Calculated properties

Fe2Si [P-3m1] by DFT-PBE -> net magnetic moment μ 0.0 Bohr magnetons per atom
wurtz-kesterite Li$_{2}$ZnGeSe$_{4}$ by DFT-r2SCAN -> volumetric mass density 4.14 g/cc, formation energy with respect to competing phases -19 meV per atom, atomisation energy per atom 3.24 eV per atom; vs measured: density = 4.193 g/cm³ (monoclinic, calculated from X-ray cell)
monoclinic MnVO$_{3}$ [Cc, no. 9] by r2SCAN+U -> maximum local magnetic moment 4.06 μB, saturation magnetic polarisation J$_{s}$ 0.00 T, ferromagnetic stabilization energy relative to the lowest competing magnetic order -7 meV per magnetic atom
trigonal Ra$_{4}$Ba$_{2}$Au$_{3}$As$_{3}$ [P-3m1, no. 164] by r2SCAN+rVV10 -> net magnetic moment μ 0.0 Bohr magnetons per atom